Computed values

According to r²SCAN-D4/SMD//B3LYP-D4, water attack on cluster-modeled SiGe (SiF3-Ge(GeH3)3) with Si-Ge bond rupture in aqueous solution (3 additional explicit water molecules, pure water, associative mechanism) (remark: this method missed its lab check) has a complexation free energy at 25 °C (reactant complex minus separated reactants) of 23.1 kJ mol⁻¹, a G_rel of the Si–O bond-forming, H-transfer transition state TS1 (25 °C, zero at separated reactants) of 52.0 kJ mol⁻¹, a ΔG for forming the first intermediate, an adduct, from the separate reactants at 25 °C of 9.7 kJ mol⁻¹, a G(TS2) − G(separated reactants) for the Si–Ge bond-breaking step at 25 °C of 64.7 kJ mol⁻¹, a Gibbs free energy change at 25 °C from the separated reactants to the second intermediate, with the bond broken and a new group bonded to the central atom of 39.1 kJ mol⁻¹ and a product-complex free energy at 25 °C, referenced to the free reactants of -63.0 kJ mol⁻¹.

According to r²SCAN-D4/SMD//B3LYP-D4, acid hydrolysis by H3O⁺ of the Si–H bond of the silicon model cluster Si(SiH3)F2–H in water (3 additional explicit water molecules, 1 M etchant, associative mechanism) (remark: this method missed its lab check; probably too high, as the hydronium must stay beside the bond) has a complexation free energy at 25 °C (reactant complex minus separated reactants) of 33.3 kJ mol⁻¹, a ΔG for forming the first intermediate, an adduct, from the separate reactants at 25 °C of 50.7 kJ mol⁻¹, a G(INT2, adduct) − G(separated reactants) at 25 °C of 65.3 kJ mol⁻¹, a ΔG_TS3 relative to the separated reactants, Si-H cleavage coupled to H transfer, 25 °C of 77.8 kJ mol⁻¹ and a product-complex free energy at 25 °C, referenced to the free reactants of -59.4 kJ mol⁻¹.

According to PBE0-D3(BJ)/SMD//B3LYP-D4, aqueous Si-Si bond cleavage of Si(OH)F-Si by water with NH3 assisting, ten-atom silicon cage capped with H, edge site, as on the (100) face (cluster model) (3 additional explicit water molecules, 1 M etchant, associative mechanism) (remark: this method missed its lab check) has a complexation free energy at 25 °C (reactant complex minus separated reactants) of -7.9 kJ mol⁻¹, a G_rel of the Si–O bond-forming, H-transfer transition state TS1 (25 °C, zero at separated reactants) of 43.3 kJ mol⁻¹, a ΔG for forming the first intermediate, an adduct, from the separate reactants at 25 °C of 6.2 kJ mol⁻¹, a relative Gibbs energy of TS2 (Si-Si cleavage, 25 °C, separated reactants = 0) of 32.5 kJ mol⁻¹, a Gibbs free energy change at 25 °C from the separated reactants to the second intermediate, with the bond broken and a new group bonded to the central atom of 0.1 kJ mol⁻¹ and a free energy of the H-transfer transition state TS3 relative to the isolated reactants at 25 °C of 6.4 kJ mol⁻¹.

At the PBE0-D3(BJ)/SMD//B3LYP-D4 level, the aqueous cleavage of the Si-C bond of Si(OH)3-CH3 (a cluster model of a low-k organosilicate) by F⁻ (2 further explicit waters, etchant at 1 mol/L, associative path) (remark: this method missed its lab check) shows a complexation free energy at 25 °C (reactant complex minus separated reactants) of -2.7 kJ mol⁻¹, a Gibbs energy of activation Δ‡G for TS1 measured from the isolated reactants (formation of the Si-F bond, 25 °C) of 50.3 kJ mol⁻¹, a ΔG(INT) vs. separated reactants (adduct, 25 °C) of 35.4 kJ mol⁻¹, a Gibbs energy of the Si–C cleavage/H-transfer transition state (TS2) at 25 °C measured from the reactants at infinite separation of 143.2 kJ mol⁻¹ and a product-complex free energy at 25 °C, referenced to the free reactants of -61.6 kJ mol⁻¹.

According to ωB97M-V/C-PCM//B3LYP-D4, the aqueous Ga(OH)F(H2O)-OGa(OH)2(H2O) + HF2⁻ reaction (Ga–O cleavage, Ga2O3 cluster model) (1 M etchant, 3 more waters treated explicitly, bond from the metal to the incoming group forms first) (remark: this method missed its lab check; includes the metal's uptake of water; the metal may hold too few waters; forms with a further bridge, which can be much lower, were left out) has a complexation free energy at 25 °C (reactant complex minus separated reactants) of -36.4 kJ mol⁻¹ and a Gibbs energy of activation Δ‡G for TS1 measured from the isolated reactants (formation of the Ga-F bond, 25 °C) of -7.8 kJ mol⁻¹.

According to r²SCAN-D4/SMD//B3LYP-D4, HF2⁻ attack on Ge(OH)3-F in water leading to Ge–F cleavage (3 additional explicit water molecules, 1 M etchant, associative mechanism) (remark: this method missed its lab check) has a complexation free energy at 25 °C (reactant complex minus separated reactants) of -7.4 kJ mol⁻¹, a G_rel of the Ge–F bond-forming, H-transfer transition state TS1 (25 °C, zero at separated reactants) of 5.1 kJ mol⁻¹, a ΔG(INT) vs. separated reactants (adduct, 25 °C) of -24.4 kJ mol⁻¹, a ΔG_TS2 (Ge-F breaking + H transfer, T = 25 °C, relative to the free reactants) of 1.5 kJ mol⁻¹ and a product-complex free energy at 25 °C, referenced to the free reactants of -23.3 kJ mol⁻¹.

At the PBE0-D3(BJ)/SMD//B3LYP-D4 level, the aqueous oxidation of the Si-Si bond of SiH(OH)2-SiH3 (a cluster model of silicon) by ClO⁻ (3 further explicit waters, etchant at 1 mol/L, multistep oxidation) (remark: this method missed its lab check) shows a complexation free energy at 25 °C (reactant complex minus separated reactants) of 4.6 kJ mol⁻¹, a Gibbs energy of activation Δ‡G for TS1 measured from the isolated reactants (formation of the Si-O bond, 25 °C) of 35.8 kJ mol⁻¹, a ΔG(INT) vs. separated reactants (adduct, 25 °C) of 20.7 kJ mol⁻¹, a Gibbs energy of the second transition state relative to the separated reactants (Si-O forms, Si-Si breaks and O-Cl breaks, 25 °C) of 29.5 kJ/mol and a product-complex free energy at 25 °C, referenced to the free reactants of -503.7 kJ mol⁻¹.

According to PBE0-D3(BJ)/SMD//B3LYP-D4, the wet chemical oxidation of the Si-Si bond in silicon (cluster model SiF3-SiH2F) by aqueous HO2⁻ (with 3 extra water molecules treated explicitly, 1 mol L⁻¹ etchant, oxidation via a multistep mechanism) (remark: this method missed its lab check) has a complexation free energy at 25 °C (reactant complex minus separated reactants) of 16.3 kJ mol⁻¹, a relative Gibbs free energy of TS1 (Si-O bond forming and 2 H transfers, 25 °C, separated reactants set to zero) of 16.8 kJ mol⁻¹, a ΔG for forming the first intermediate, an adduct, from the separate reactants at 25 °C of -77.6 kJ mol⁻¹, a Gibbs energy of the second transition state relative to the separated reactants (Si-O forms, Si-O breaks and H transfer, 25 °C) of -33.8 kJ/mol, a ΔG(Int2) relative to separated reactants at 25 °C, with the bond still whole of -64.6 kJ mol⁻¹ and a G_rel(TS3) referenced to separated reactants, Si-O bond making, Si-Si and O-O bond breaking plus H transfer, 25 °C of -46.8 kJ mol⁻¹.

According to ωB97M-V/SMD//B3LYP-D4, the hydrolysis of the Si-Si bond in SiH(SiH3)2-SiH3 (a cluster model of silicon) in aqueous solution (cluster-continuum, 1 added explicit waters, pure H2O, direct pathway without adduct intermediate) (remark: this method missed its lab check) has a complexation free energy at 25 °C (reactant complex minus separated reactants) of 19.5 kJ mol⁻¹ and a product-complex free energy at 25 °C, referenced to the free reactants of -31.5 kJ mol⁻¹.

According to r²SCAN-D4/SMD//B3LYP-D4, the SiH2(SiH3)-H cluster (silicon model) with its Si-H bond oxidized by peracetic acid and HF in aqueous solution (concerted oxidation pathway, 3 extra explicit waters, 1 mol L⁻¹ pre-associated etchant) (remark: this method missed its lab check) has a complexation free energy at 25 °C (reactant complex minus separated reactants) of 29.2 kJ mol⁻¹, a Gibbs free energy of activation from the separated reactants, Si–O and H–O forming, Si–H and O–O breaking, H transferred, T = 25 °C of 101.0 kJ mol⁻¹ and a product-complex free energy at 25 °C, referenced to the free reactants of -387.5 kJ mol⁻¹.